Simulation summary

orthorhombic Ga2AlN2P in Imm2, +2.4% (001) biaxial strain by DFT-LDA → calculated smallest direct gap 0.384 eV
tetragonal Ba2IBr3 in P-4m2 by DD-PBE0 → calculated smallest direct gap 6.380 eV
Al2PSb in P3m1, +1.5% uniaxial strain along [11-20] by DFT-LDA (remark: doubtful: the gap is so narrow that the bands may be crossed or inverted) → calculated smallest direct gap 0.080 eV
monoclinic AuAsO2 in P2_1/m, -0.8% (001) biaxial strain by DFT-LDA → calculated smallest direct gap 1.712 eV